Compound  Case  Functional  Remark  ⁶⁷Zn quadrupole coupling constant (C_Q) [MHz]  η (EFG)
amorphous InGaZnO4 of low density (4.75 g/cm³)  Zn atom (with a share of the trapped electrons; neighbours O at 1.87 and 1.95 Å; nearest metal Ga at 2.51 Å; 1.34 Å from the defect) at an O vacancy (charge 0; the missing O was bonded to 2 Ga and 1 Zn; nearest metals Zn at 1.3 Å, Ga at 1.6 Å, Ga at 1.7 Å, Ga at 3.5 Å and In at 3.8 Å)  DFT (r2SCAN)  such values missed their lab check; a learned potential made the glass  42.8  0.34